compound & case & functional & remark & log10(rate on H-terminated SiGe / rate on SiO2) at 150 °C & log10(rate on H-terminated SiGe / rate on SiO2) at 250 °C & log10(rate on H-terminated SiGe / rate on SiO2) at 350 °C \\
\hline
fully H-terminated Si0.5Ge0.5(100)-(2×1), every dimer atom bearing one H, relative to amorphous SiO2 carrying 4.1 OH per nm² & initial uptake of (cyclopentadienyl)tris(dimethylamido)hafnium with no inhibitor, precursor pressure of 10 Pa & transition-state theory on rev-vdW-DF2//r2SCAN+rVV10 (no better than guessing on published processes) & this method missed its lab check on sticking probabilities; first steps on ideal surfaces, not a film's selectivity; one patch of a glass that a learned potential made; the slab has a lower form; this approach missed its lab check on selectivity & -3.0 & -3.7 & -4.0 \\